DFT results

According to r²SCAN, Ru₂TlY₃ (space group #123) has an electrons per atom (filled shells, Y 4d) of 2.0, a band centre from the Fermi level (filled shells, Y 4d) of -1.87 eV, an electrons per atom (filled shells, Ru 4d) of 7.5, a band centre from the Fermi level (filled shells, Ru 4d) of -1.64 eV, an electrons per atom (filled shells, Tl 6s) of 1.3 and a band centre from the Fermi level (filled shells, Tl 6s) of -6.83 eV.
According to r²SCAN, TbPtSn (space group P-62m) has an electrons per atom (filled shells, Tb 5d) of 2.1, a band centre from the Fermi level (filled shells, Tb 5d) of -2.90 eV, an electrons per atom (filled shells, Pt 5d) of 9.0, a band centre from the Fermi level (filled shells, Pt 5d) of -3.77 eV, an electrons per atom (filled shells, Sn 5s) of 1.3 and a band centre from the Fermi level (filled shells, Sn 5s) of -8.09 eV.
At the r²SCAN level, BaCoP (space group P21/c) shows an electrons per atom (filled shells, Ba 5p) of 6.0, a band centre from the valence band top (filled shells, Ba 5p) of -14.07 eV, an electrons per atom (filled shells, Co 3d) of 8.0, a band centre from the valence band top (filled shells, Co 3d) of -1.97 eV, an electrons per atom (filled shells, P 3p) of 4.3 and a band centre from the valence band top (filled shells, P 3p) of -3.60 eV.
At the r²SCAN level, LaRuSn (space group #62) shows an electrons per atom (filled shells, Sn 5s) of 1.3, a band centre from the Fermi level (filled shells, Sn 5s) of -7.70 eV, an electrons per atom (filled shells, Sn 5p) of 2.6 and a band centre from the Fermi level (filled shells, Sn 5p) of -2.71 eV.
According to r²SCAN, AuPd₆Sb₂ (space group #12) has an electrons per atom (filled shells, Sb 5p) of 3.2 and a band centre from the Fermi level (filled shells, Sb 5p) of -4.58 eV.
At the r2SCAN+rVV10 level, AgGaSeTe (space group #9) shows an electrons per atom (filled shells, Ag 4d) of 9.9, a band centre from the valence band top (filled shells, Ag 4d) of -3.68 eV, an electrons per atom (filled shells, Ga 4s) of 1.1, a band centre from the valence band top (filled shells, Ga 4s) of -7.41 eV, an electrons per atom (filled shells, Ga 4p) of 1.8 and an electrons per atom (filled shells, Te 5s) of 1.7.
According to r2SCAN+rVV10, Eu₂Se₄Si (space group #11) has an electrons per atom (filled shells, Eu 5d) of 1.3, an electrons per atom (filled shells, Eu 4f) of 7.0, a band centre from the valence band top (filled shells, Eu 4f) of -0.23 eV, an electrons per atom (filled shells, Si 3p) of 2.3, an electrons per atom (filled shells, Se 4p) of 4.6 and a band centre from the valence band top (filled shells, Se 4p) of -4.00 eV.
At the r²SCAN level, Pd5Cu2Ga (space group Pbam) shows an electrons per atom (filled shells, Ga 4p) of 2.1 and a band centre from the Fermi level (filled shells, Ga 4p) of -4.07 eV.
According to r²SCAN, Sc6Mo7 (space group R-3m) has an electrons per atom (filled shells, Sc 3d) of 1.7, a band centre from the Fermi level (filled shells, Sc 3d) of -1.13 eV, an electrons per atom (filled shells, Mo 4d) of 5.4 and a band centre from the Fermi level (filled shells, Mo 4d) of -1.89 eV.
At the r2SCAN+U level, Cl₆Li₂MnSr (space group #146) shows an electrons per atom (filled shells, Mn 3d) of 5.2, a band centre from the valence band top (filled shells, Mn 3d) of -2.52 eV, an electrons per atom (filled shells, Cl 3p) of 5.7 and a band centre from the valence band top (filled shells, Cl 3p) of -1.87 eV.
According to r²SCAN, Ba₃GaO₉Sb₂ (space group #164) has an electrons per atom (filled shells, Sb 5s) of 0.9, a band centre from the Fermi level (filled shells, Sb 5s) of -9.30 eV, an electrons per atom (filled shells, Sb 5p) of 1.1, a band centre from the Fermi level (filled shells, Sb 5p) of -7.17 eV, an electrons per atom (filled shells, O 2p) of 5.1 and a band centre from the Fermi level (filled shells, O 2p) of -4.65 eV.
At the r2SCAN+rVV10 level, NbTe2 (space group Fmm2) shows an electrons per atom (filled shells, Nb 4d) of 4.3, a band centre from the Fermi level (filled shells, Nb 4d) of -2.35 eV, an electrons per atom (filled shells, Te 5s) of 1.8, a band centre from the Fermi level (filled shells, Te 5s) of -11.13 eV, an electrons per atom (filled shells, Te 5p) of 4.2 and a band centre from the Fermi level (filled shells, Te 5p) of -2.76 eV.
According to r²SCAN, Cu₄ScSi₂ (space group #166) has an electrons per atom (filled shells, Sc 3d) of 1.9, a band centre from the Fermi level (filled shells, Sc 3d) of -2.08 eV, an electrons per atom (filled shells, Cu 3d) of 9.7, a band centre from the Fermi level (filled shells, Cu 3d) of -3.51 eV, an electrons per atom (filled shells, Si 3p) of 3.6 and a band centre from the Fermi level (filled shells, Si 3p) of -3.49 eV.
According to r2SCAN+U, CsFeVF6 (space group Imma) has an electrons per atom (filled shells, F 2p) of 5.7 and a band centre from the valence band top (filled shells, F 2p) of -5.35 eV.
According to r²SCAN, CaNiGaSi (space group R3m) has an electrons per atom (filled shells, Si 3p) of 3.2 and a band centre from the Fermi level (filled shells, Si 3p) of -3.48 eV.
According to r²SCAN, InSc₂Sn₂ (space group #127) has an electrons per atom (filled shells, Sn 5s) of 1.3, a band centre from the Fermi level (filled shells, Sn 5s) of -8.07 eV, an electrons per atom (filled shells, Sn 5p) of 3.0 and a band centre from the Fermi level (filled shells, Sn 5p) of -3.20 eV.